Ga on Zr's site next to a vacancy of O in monoclinic ZrO2 (P21/c) (charge -2, spin 1/2, on the O site with 3 Zr at a mean 2.09 Å, about C1 symmetry, nucleus: O with 3 Zr at 2.04 to 2.18 Å, 3.82 Å from the atom with the most spin) was studied in PBEsol on HSE06 geometries, where its isotropic ¹⁷O hyperfine coupling a equals -5.56 MHz, its axial ¹⁷O hyperfine coupling b (A∥ = a + 2b) equals -0.63 MHz, its quadrupole coupling eQVzz/h of ¹⁷O equals 0.80 MHz and its net spin on the atom (in its Voronoi cell) equals 0.012 electrons.
Within hybrid DFT (HSE06), Lu on Hf's site next to Y on Hf's site in monoclinic HfO2 (P21/c) (charge -1, spin 1/2, about C1 symmetry, nucleus: O with 2 Hf at 2.00 to 2.09 Å and 1 Lu at 2.16 Å, 2.78 Å from the atom with the most spin) (remark: this charge is never the stable one) is found to have an isotropic ¹⁷O hyperfine coupling a of -7.41 MHz, an axial ¹⁷O hyperfine coupling b (A∥ = a + 2b) of -6.07 MHz, a quadrupole coupling eQVzz/h of ¹⁷O of 1.13 MHz, a field-gradient asymmetry η of 0.28, a net spin on the atom (in its Voronoi cell) of 0.034 electrons and a net s spin on the atom (in its PAW sphere) of 0.001 electrons.
The La_Zr–V_O center in zircon (ZrSiO4) (charge 0, spin 1/2, about Cs symmetry, nucleus: O with 1 Si at 1.61 Å, 1 Zr at 2.18 Å and 1 La at 2.31 Å, 5.7 Å from the atom with the most spin) was studied in PBEsol on HSE06 geometries (remark: this charge is never the stable one), where its isotropic ¹⁷O hyperfine coupling a equals -6.69 MHz, its axial ¹⁷O hyperfine coupling b (A∥ = a + 2b) equals -0.83 MHz, its quadrupole coupling eQVzz/h of ¹⁷O equals -2.58 MHz and its net spin on the atom (in its Voronoi cell) equals 0.005 electrons.
A Rh_Hf center in HZO (Pc) (polar orthorhombic phase, Hf and Zr in alternate (001) planes, charge 0, spin 1/2, about C1 symmetry, nucleus: O with 1 Rh at 1.98 Å, 1 Zr at 2.21 Å and 1 Hf at 2.22 Å, 1.98 Å from the atom with the most spin) was studied in PBEsol on HSE06 geometries, where its isotropic ¹⁷O hyperfine coupling a equals -5.77 MHz, its axial ¹⁷O hyperfine coupling b (A∥ = a + 2b) equals -20.4 MHz, its quadrupole coupling eQVzz/h of ¹⁷O equals -5.07 MHz and its net spin on the atom (in its Voronoi cell) equals 0.132 electrons.